First-principles data

| Compound | Space group | System | Theory | Remark | Result |
|---|---|---|---|---|---|
| Zn3Te2Cl2 | I2_13 | - | DFT-r2SCAN | - | hole mass (harmonic mean over directions) 1.668 m_e |
| NbRuFe4 | F-43m | - | AM05 | - | density of states within about 0.2 eV of the Fermi level 1.399 states/eV per atom; spin polarisation near the Fermi level -19.27 %; largest spin moment on one atom 1.895 μB |
| Si2Se3 | R-3m | on the lattice of Ge2Se3 | DFT-HSE06 | - | density of states within about 0.2 eV of the Fermi level 0.273 states/eV per atom |
| SrGa2SiN4 | I-42m | - | DFT-r2SCAN | - | volume 12.2 Å³ per atom |
| LiGaC | F-43m | on the lattice of LiAlC | revM06 | - | calculated smallest direct gap 4.851 eV |
| CsAgTe | P-6m2 | - | DFT (LDA) | - | hole mass (harmonic mean over directions) 0.256 m_e; shear modulus (Hill average) 17.68 GPa; Young's modulus (Hill average) 45.15 GPa; elastic constant C11 79.80 GPa; elastic constant C12 40.34 GPa |
| KAgZnS2 | P2/c | same cell size and shape as KAgCdS2 | DFT-r2SCAN | - | lowest optical phonon at the zone centre (negative if imaginary) 23.49 cm⁻¹; mean electronic relative permittivity 4.258; long-wavelength refractive index (mean over directions) 2.063 |
| inverse perovskite Sr3SnO | - | ε_[001] = -1.6%, uniaxial | PBEsol+D3 | without LO-TO splitting | highest zone-center phonon 308 cm⁻¹ |